MgPbSSe in #115 / AM05 / volume: 30.4 Å³ per atom